DFT results

4H-SiC (space group P63mc), C on Si's site next to Sc on Si's site, 4H polytype, charge 0, spin 1/2, on the hexagonal site of Si and the quasi-cubic site of Si, about Cs symmetry, nucleus: Sc with 4 C at 2.10 to 2.23 Å, part of the defect, 3.0 Å from the atom with the most spin / r2SCAN on HSE06 geometries (remark: not checked against measurements; the sign means little, as η is near 1) / scandium-45 quadrupole coupling constant (QCC): 10.3 MHz
MgO, (Sc_Mg + Ti_Mg) complex, charge +1, spin 1, about C2v symmetry, nucleus: Sc with 6 O at 2.10 to 2.13 Å, part of the defect, 2.88 Å from the atom with the most spin / PBEsol on HSE06 geometries (remark: not checked against measurements) / scandium-45 quadrupole coupling constant (QCC): -1.69 MHz